Calculated properties

Formula; Case; Functional; Remark; Result
a free-standing (010) film of 2 cation layers cut from polar orthorhombic (Pca21) ZrO2; polar axis c, bare; r2SCAN+rVV10; "not checked against measurements; the film left that phase as it relaxed, and what it became depends on the search"; "average surface M–O_2c bond length 2.02 Å; average Bader charge of 2-fold coordinated surface O -1.28 e; average surface M–O_3c bond length 2.09 Å; average Bader charge of 3-fold coordinated surface O -1.32 e"
polar o-phase (Pca21) Hf0.5Zr0.5O2 (010) film with 6 layers of metal ions and vacuum on both sides; polarization along c, alternating Hf/Zr cation planes, 27 Å² surface cell with 1 O added per face in a peroxo configuration; r2SCAN+rVV10; not checked against measurements; "mean d(M–O_2c) on the higher-E_vac face 2.03 Å; avg. O Bader charge (bound to 2 cations, higher-E_vac face) -1.25 e; mean d(M–O_3c) on the higher-E_vac face 2.12 Å; avg. O Bader charge (bound to 3 cations, higher-E_vac face) -1.32 e; mean d(M–O_4c) on the higher-E_vac face 2.21 Å; avg. O Bader charge (bound to 4 cations, higher-E_vac face) -1.34 e"
polar o-phase (Pca21) HfO2 (001) film with 6 layers of metal ions and vacuum on both sides; bulk polarization along c, pristine surfaces, named by the polarization of the unrelaxed slab; r2SCAN+rVV10; "not checked against measurements; the film left that phase as it relaxed, and what it became depends on the search"; "average bond length of 2-fold coordinated O at the negative polar surface 2.03 Å; mean atoms-in-molecules (AIM) charge per O atom bonded to 2 cations at the negative (P−) polar face -1.28 e; average bond length of 3-fold coordinated O at the negative polar surface 2.04 Å; mean atoms-in-molecules (AIM) charge per O atom bonded to 3 cations at the negative (P−) polar face -1.27 e; average bond length of 4-fold coordinated O at the negative polar surface 2.23 Å; mean atoms-in-molecules (AIM) charge per O atom bonded to 4 cations at the negative (P−) polar face -1.36 e"